First-principles data

With r²SCAN, we obtain for monoclinic scandium titanium niobium nitride Sc3Ti2NbN6 (C2/m) a resistivity times mean free path along worst axis of 12.1 ×10⁻¹⁶ Ω m².

With r²SCAN, we obtain for orthorhombic Fe-Rh-Pt compound Fe2RhPt5 (Pbam) a resistivity times mean free path along worst axis of 10.7 ×10⁻¹⁶ Ω m² and a spin polarisation of current of 34 %.

With r²SCAN, we obtain for orthorhombic Y-Sc-Pt compound YSc5Pt6 (Cmmm) a resistivity times mean free path along worst axis of 9.52 ×10⁻¹⁶ Ω m².

Calculations on tetragonal strontium chromium cobalt phosphide SrCrCoP2 (I-4m2) with r²SCAN yield a resistivity times mean free path along worst axis of 33.4 ×10⁻¹⁶ Ω m².